First-principles data

According to HSE, Sb replacing Ge in chalcopyrite cadmium germanium arsenide [I-42d] (1 in every 10 substituted) has a substitution energy E_sub of 1.07 eV.
At the PBEsol+D3(BJ) level, Ga substituting for Si in Ag2ZnSiTe4 [I-42m] (1 in 5) (remark: doubtful: it includes the strain energy of another functional's geometry) shows a substitution energy E_sub of -0.71 eV.
According to HSE, S replacing B (site 2 of 4) in beta-B₃Si (1 in every 48 substituted) has a substitution energy E_sub of 4.86 eV.
According to HSE, Ta replacing Mn in rhombohedral MnGa₄ [R-3m] (1 in every 6 substituted) (remark: doubtful: it includes the strain energy of another functional's geometry) has a substitution energy E_sub of -0.28 eV.
At the BLYP level, Sn replacing Mg in trigonal SrMgCu₂Si₂ [P-3m1] (1 in every 4 substituted) (remark: doubtful: it includes the strain energy of another functional's geometry) shows a substitution energy E_sub of 2.23 eV.
According to LDA, Be replacing B (5-fold site) in orthorhombic magnesium tetraboride [Pnma] (1 in every 32 substituted) (remark: doubtful) has a substitution energy E_sub of 1.64 eV.
At the r²SCAN level, Te replacing Se in trigonal W₃VS₇Se [P3m1] (1 in every 4 substituted) (remark: doubtful: it includes the strain energy of another functional's geometry) shows a substitution energy E_sub of 1.07 eV.
At the PET-OMat-S (machine-learned potential) level, Hg replacing Zn in monoclinic Ba₂ZnBi₂ [C2/c] (1 in every 6 substituted) shows a substitution energy E_sub of 0.21 eV.
At the r²SCAN+D4 level, Cs replacing Rb in tetragonal Rb₂SeF₄Br₂ [I4/mmm] (1 in every 8 substituted) (remark: doubtful: it includes the strain energy of another functional's geometry) shows a substitution energy E_sub of 0.00 eV.
At the r²SCAN+SOC level, Pb replacing Sn in tetragonal PdAgSn₄ [P4/mmm] (1 in every 16 substituted) (remark: doubtful: it includes the strain energy of another functional's geometry) shows a substitution energy E_sub of 0.12 eV.
According to GGA-PBEsol, Ag replacing Zn in rhombohedral Sc₄Ir₂PdZn [R-3m] (1 in every 4 substituted) (remark: doubtful) has a substitution energy E_sub of 0.22 eV.
At the r²SCAN level, S replacing Se (site 2 of 4) in wurtz-kesterite Li₂ZnSnSe₄ (1 in every 16 substituted) shows a substitution energy E_sub of -0.22 eV.